Computed values

Task: estimate the ωB97M-V//r2SCAN+rVV10 result for the reaction PH3(g) + H* → PH2* + H2(g) (exchange with a surface group; the two bonds swap partners) at a surface Sn atom next to Ge on H-covered Ge(001)-2×1 (2.56 nm² cell) (remark: not checked against measurements).
Answer: adsorption energy of the reactant before it reacts (negative values mean binding) -0.23 eV, ΔE_rxn from the separated reactants to the separated products -0.34 eV, reaction energy from separated reactants to adsorbed products, before desorption -0.41 eV and product desorption energy 0.07 eV

Task: estimate the ωB97X-V result for the transition state of the gas-phase reaction MoO2Br2 + SiH(NH2)3 → MoH(O)(OSi(NH2)3)Br2 (singlet path; second reactant: a molecular model of a hydride on nitride; surface modeled: silicon nitride) (remark: another of the model's groups binds in the highest saddle, which may lie too low).
Answer: unsigned imaginary frequency ν_i 220 1/cm, Mo–N distance for the extra bond between the two reactants 2.58 Å, bond order (Mayer) of the additional Mo···N bonding interaction between the reactants 0.23, Mo–Si distance for the extra bond between the two reactants 2.70 Å, bond order (Mayer) of the additional Mo···Si bonding interaction between the reactants 0.30 and Hirshfeld charge of the first reactant fragment -0.25 e

Task: estimate the RPBE-D3(0) on r2SCAN+rVV10 geometries result for one Ne atom on free-standing monolayer 1H-WS2 with two S vacancies, one in each face and as close as they can be (remark: r2SCAN+rVV10 missed its lab check on the few such cases measured; bonds of the sheet break open; new bonds form within the sheet; partly strain, at r2SCAN+rVV10's lattice constant).
Answer: saddle-point energy for passage through the sheet, referenced to the gas phase 7.19 eV and energy difference between the permeation transition state and the physisorbed state 7.26 eV

Task: estimate the HSE06+rVV10 on r2SCAN+rVV10 geometries result for one Mo atom on free-standing monolayer 1H-MoSe2 with a vacancy of one Mo and all its six Se neighbours (remark: not checked against measurements; the empty opening is metastable; leaving the opening costs more).
Answer: penetration barrier through the sheet from the landing site 0.62 eV and E_b for penetration through the sheet, from the most stable site 1.13 eV

Task: estimate the LAK + Landauer transport result for Ru at the Σ5 (310)[001] symmetric tilt grain boundary in bcc Mo (substituting for Mo, 3.19 solute atoms per nm²) (remark: the same calculation in r2SCAN missed its lab check on pure metals' clean boundaries; may not be converged).
Answer: segregation-induced change in GB specific resistance 0.087 fΩ m², area-normalized resistance 0.790 fΩ m², R̄ 48.3 % and specific Landauer conductance (per unit area) 0.6115 ×10¹⁵ S/m²

Q: What does r2SCAN+rVV10 give for one tin atom on an unsupported, defect-free monolayer of 1T-ZrS2 (adsorption site, 48-atom periodic sheet) (remark: the spin state depends on the k-mesh)?
A: The highest occupied level relative to vacuum on the atom side is -4.87 eV and the E_LUMO − E_vac (atom side) is -4.76 eV.

Task: estimate the PBE0-D3(BJ) on r2SCAN+rVV10 geometries result for one Ne atom in densified a-SiO2 (remark: not checked against measurements; the glass is a bond-switching model).
Answer: gas permeation barrier, taken as the maximum insertion energy along the easiest path through the glass with respect to the free gas (median of 5 supercells) 0.98 eV and diffusion energy barrier ΔE_diff (top of the easiest pathway through the glass, with the lowest-energy site as zero), median value for 5 cells 1.06 eV

Q: What does r2SCAN molecular dynamics give for the germanium recoil atom in SiGe [No. 216] (PKA coordinated by 4 Si, 144-atom supercell, 0 K, recoil direction [1 0.08 0.09], 55° from the direction to a bonded neighbor, impact parameter 1.4 Å with the Si atom 4.4 Å ahead, single trajectory, PKA energy 20.6 eV)?
A: The potential energy increase ΔU with respect to the ideal lattice after 59.36 fs is 11.63 eV, the potential energy increase ΔU with respect to the ideal lattice after 88.63 fs is 12.96 eV, the potential energy increase ΔU with respect to the ideal lattice after 132.4 fs is 16.90 eV, the potential energy increase ΔU with respect to the ideal lattice after 196.99 fs is 15.51 eV, the potential energy increase ΔU with respect to the ideal lattice after 297.48 fs is 13.59 eV and the potential energy increase ΔU with respect to the ideal lattice after 446.68 fs is 11.85 eV.

Q: What does optB88-vdW//r2SCAN+rVV10 give for the reaction O-H* + Ru(tmm)(CO)3 → O-Ru(CO)3(tmm·H)* (Ru(tmm)(CO)3 = tricarbonyl(trimethylenemethane)ruthenium) at a full inhibitor layer of aniline (bound by aniline + OH* → C6H6N* + H2O; 2.7 per nm²), less one molecule per cell, on amorphous TiO2 with 4.1 OH/nm² (supercell area of 1.46 nm²) (remark: not checked against measurements; one patch of a glass that a learned potential made)?
A: The adsorbed-product state energy with respect to the isolated reactants is -1.15 eV.

Q: What does HSE06 give for chromium replacing scandium (CrSc) in ScAl7N8 [No. 8] (alloy with ordered site occupancies) (remark: less sure for a partly filled d or f shell; a charge may not be stable; the host's gap may be too narrow; this method missed its lab check)?
A: The transition level ε(-/2-) measured from the VBM is 5.18 eV and the transition level ε(-/2-) measured down from the CBM is 0.20 eV.

Task: estimate the transition-state theory on HSE06-D3(BJ)//r2SCAN+rVV10 result for the reaction [C5H7O2]* + HfI4 → I* + [C5H7O2]HfI3 at a full inhibitor layer of acetylacetone (enol) (bound by Hacac + NH2* → C5H7O2* + NH3; 3.4 per nm²) on a-Si3N4 surface bearing 4.3 NH2 groups and 4.3 NH groups per nm² (1.16 nm² supercell, gas pressure 10 Pa) (remark: not checked against measurements; a higher saddle may lie on the way; its edge-sharing tetrahedra may be unusually reactive; one patch of a glass that a learned potential made; the slab has a lower form; with estimated vibrations).
Answer: Arrhenius activation energy for reaction from the adsorbed state (250 °C) 4.00 eV, log k (base 10, k in s⁻¹) for the surface reaction from the adsorbed state at 250 °C -25.5, decadic logarithm of the reverse reaction rate constant, k in s⁻¹, at 250 °C -18.7 and log10 of the reaction probability at 250 °C -29.4

Q: What does r2SCAN+rVV10 give for one Zr atom on a free-standing 1H-MoS2 sheet with an O impurity on one S site of the upper surface (at its adsorption site for approach from above) (remark: this method missed its lab check)?
A: The atom height above the monolayer mid-plane is 2.29 Å.

Task: estimate the transition-state theory on r2SCAN+rVV10 result for the reaction HfCp2Me2 → HfC12H16* (in which its Hf-C bond parts; HfCp2Me2 = bis(cyclopentadienyl)dimethylhafnium) on OH-terminated a-MoO3 (4.1 OH/nm²) as a model for molybdenum native oxide (1.46 nm² supercell, gas pressure 10 Pa) (remark: this method missed its lab check on sticking probabilities; a spin crossing wasn't calculated; an upper limit; no saddle was found; one patch of a glass that a learned potential made).
Answer: log10 of the site-normalised net rate (s⁻¹) at 150 °C, parallel reactions not considered 4.1, log10 of the site-normalised net rate (s⁻¹) at 250 °C, parallel reactions not considered 4.1, log10 of the site-normalised net rate (s⁻¹) at 350 °C, parallel reactions not considered 4.1 and log10 of the site-normalised net rate (s⁻¹) at 450 °C, parallel reactions not considered 4.0

Q: What does LAK ΔSCF on r2SCAN geometries give for an In atom (neighbours O at 2.10, 2.11, 2.11 and 2.22 Å; H at 1.97 Å; nearest metal In at 3.24 Å; 1.97 Å from the defect) at an O vacancy holding one H (charge -1; as H on metal; the missing O was bonded to 3 In; nearest metals In at 2.1 Å, In at 2.2 Å, In at 2.4 Å, Ga at 2.9 Å and In at 3.5 Å) in a-In–Ga–Zn–O with cation ratio In:Ga:Zn = 10:1:1 (remark: not checked against measurements; a learned potential made the glass; it may ionize in a larger cell; metals trap two of the electrons, and in HSE06 such forms are almost never as stable as charge +1; includes a lasting rearrangement of the glass; without the cell's charged background, about 0.2 eV higher per unit of positive charge)?
A: The ΔBE(In 3d) relative to the In mean in the defect-free film is 0.06 eV.

Q: What does r2SCAN+rVV10 give for the band of the bend of OH bonded to two Al (the 2nd highest in wavenumber of 3 such; 2 modes per cell) at the reacting site before the step O-H* + SiCl4 → O-SiCl3* + HCl on hydroxylated α-Al2O3(0001) with a bridging OH density of 15.3 nm⁻² (simulation cell of 1.4 nm²) (remark: such values missed their lab check in r2SCAN+rVV10; less sure, as it couples to atoms that were held)?
A: The intensity-weighted average harmonic wavenumber is 807 1/cm and the harmonic band position after H → D exchange is 637 1/cm.

Q: What does HSE06 on r2SCAN geometries give for the (111) CTB centred on a cation layer in PbTe [No. 225] (repeat distance 30 Å) (remark: not checked against measurements)?
A: The calculated bandgap of the fault-free crystal is 1.193 eV.

Q: What does HSE06 on r2SCAN+rVV10 geometries give for tetragonal (P42/nmc) ZrO2 with La on 6.25% of the cation sites and compensating vacancies on 1.56% of the O sites (clamped to the polar phase's (111) plane at -2% biaxial strain, in its own lowest orientation, one quasi-random Zr30La2O63 cell) (remark: not checked against measurements)?
A: The calculated E_gap (counting any defect levels) is 5.52 eV.

Q: What does PBEsol give for Pca2₁ HfO2 with 6.25% Cd on cation sites, compensated by vacancies on 3.12% of O sites (cell relaxed to zero stress, single Hf30Cd2O62 SQS, all units switched together through Pbcm, oxygen penetrating the cation planes) (remark: the same calculation in r2SCAN+rVV10 missed its lab check; real films switch at far lower fields)?
A: The forward-switching intrinsic E_c, from the steepest gradient of the energy–polarization path is 18.9 MV/cm and the theoretical intrinsic coercivity from the steepest slope of the polarization-reversal path, backward is 18.9 MV/cm.

Q: What does PBEsol (partly with r2SCAN force constants) + T-matrix and Boltzmann transport give for interstitial arsenic (As_i) in periclase (MgO) (+3 charge state, excluding phonon scattering by free carriers) (remark: the same calculation in r2SCAN missed its lab check on dopants that give free carriers; the defect's scattering is probably a little low)?
A: The defect density required to reduce the lattice thermal conductivity by 10% at 300 K is 9.4e+18 cm⁻³ and the defect density required to reduce the lattice thermal conductivity by 50% at 300 K is 1.2e+20 cm⁻³.

Task: estimate the rev-vdW-DF2//r2SCAN+rVV10 result for the ligand transfer O* + NbF5 → O-NbF4* + F*, which hands F to a top Cu atom (originally bonded to 1 O) on clean Cu2O(111) (cell area 1.24 nm²) (remark: not checked against measurements; a higher saddle may lie on the way; a lower path may exist; a spin crossing wasn't calculated; much of the barrier may be the way back from a partly reacted state).
Answer: energy of the transition state relative to the isolated reactants -0.70 eV and transition-state energy relative to the final state, E_TS − E_FS 0.02 eV

Q: What does r2SCAN-D4//PBE0-D3(BJ) give for the gas-phase reaction Co(MeCp)2 + NH3 → Co(MeCp)(NH2) + MeCpH (remark: not checked against measurements; the saddle lies below the separated products; a ground state's spin is unsure; the products need a change of spin; the barrier from the reactants' complex may be much higher)?
A: The Δ‡H (one step, 298 K, from separated reactants) is 111.3 kJ mol⁻¹.

Task: estimate the PW6B95-D3(BJ)//ωB97X-D3(BJ) result for the reactant adduct in the vapor-phase ligand-exchange step AlCl3 + Zn(C2H5)2 → Al(C2H5)Cl2 + Zn(C2H5)Cl (spin multiplicity 1) (remark: not checked against measurements).
Answer: relative enthalpy at 298 K (vs. separated reactants) -50.3 kJ mol⁻¹

Task: estimate the transition-state theory on rev-vdW-DF2//r2SCAN+rVV10 result for tetrakis(dimethylamido)hafnium adsorbed on a full inhibitor layer of acetylacetone (enol) (bound by Hacac + OH* → C5H7O2* + H2O; 3.3 per nm²) on amorphous HfO2 with 6.7 OH/nm² (supercell area of 1.19 nm²) (remark: not checked against measurements; one patch of a glass that a learned potential made; with estimated vibrations).
Answer: common logarithm of k_des in s⁻¹ for the molecularly adsorbed species leaving intact at 150 °C 12.9

Task: estimate the optB88-vdW//rev-vdW-DF2 result for the surface reaction NiCl2(ads) + Al(ads) → AlCl(ads) + NiCl(ads) on Al/Ni-terminated NiAl(110) (remark: the same calculation in rev-vdW-DF2 missed its lab check; a lower minimum lies just before the saddle).
Answer: energy barrier measured from the isolated adsorbed reactants 0.10 eV

Q: What does ωB97M-V//ωB97X-D3(BJ) give for the gas-phase ion-pair formation e⁻ + Si(vinyl)4 → Si(vinyl)3⁺ + C2H3⁻ + e⁻ (remark: not checked against measurements)?
A: The thermochemical reaction threshold ΔE(0 K) is 9.38 eV.

Task: estimate the ωB97X-D3(BJ) result for the transition state of the gas-phase ligand exchange Ni(CH2CHCH2)Cp + Si2H6 → NiHCp + CH2CHCH2SiH2SiH3 (triplet PES).
Answer: interatomic distance R(Ni-C) of the cleaving bond 2.13 Å, MBO of the breaking Ni–C bond 1.04, interatomic distance R(Si-H) of the cleaving bond 1.81 Å, MBO of the breaking Si–H bond 0.36, d(Ni–H) of the forming bond 1.59 Å and BO_Mayer(Ni–H) of the forming bond 0.56

Task: estimate the HSE06 on r2SCAN+rVV10 geometries result for polar orthorhombic (Pca21) Hf0.5Zr0.5O2 with Si on 6.25% of the cation sites (clamped to the polar phase's (001) plane at -2% biaxial strain, in its own lowest orientation, one quasi-random Hf15Zr15Si2O64 cell) (remark: not checked against measurements).
Answer: total energy difference with respect to the Pca2_1 ferroelectric film -4.8 meV per formula unit

Task: estimate the PBE0-D4//rev-vdW-DF2 result for the sublimation 1/2 Al2(NEt2)2H4(s) → AlC4H12N(g) (molecular crystal, sp. gr. P21/c, Z(primitive) = 2) (remark: the same calculation in rev-vdW-DF2 missed its lab check on differences between like compounds).
Answer: static-lattice sublimation energy 165.0 kJ mol⁻¹ and Δ_subH at 298 K 158.8 kJ mol⁻¹

Task: estimate the optB88-vdW//rev-vdW-DF2 result for surface decomposition of CHNH* to HCN* + H* on the Si termination of NiSi2(111) (remark: the same calculation in rev-vdW-DF2 missed its lab check).
Answer: intrinsic activation energy of the surface step, from the adsorbed reactant 1.53 eV

Q: What does r2SCAN with HSE06 band edges give for interstitial W in Dy2O3 [Ia-3] (remark: a lower state may be missing; spin-orbit coupling matters here, and is left out; less sure for a partly filled d or f shell; a charge may not be stable; the host's gap may be too narrow)?
A: The transition level ε(2+/+) measured from the VBM is 3.36 eV and the transition level ε(2+/+) measured down from the CBM is 2.09 eV.

Q: What does r2SCAN-D4/SMD//B3LYP-D4 give for the aqueous Si(GeH3)2F-GeH3 + F⁻ reaction (Si–Ge cleavage, SiGe cluster model) (1 M etchant, 3 more waters treated explicitly, associative channel) (remark: this method missed its lab check)?
A: The relative Gibbs energy of the post-reaction complex (25 °C, separated reactants as zero) is -65.0 kJ mol⁻¹.

Q: What does HSE06 (relaxed in HSE06) give for interstitial O2 in a-Ga2O3 (E_F = E_C, O2 gas reference) (remark: a learned potential made the glass; not checked against measurements, and a related check on crystals missed; without dispersion)?
A: The standard deviation of the energy of formation at charge 0 across sites neighbouring voids is 0.52 eV, the standard deviation of the energy of formation at charge -1 across sites neighbouring voids is 0.55 eV and the standard deviation of the energy of formation at charge -2 across sites neighbouring voids is 0.37 eV.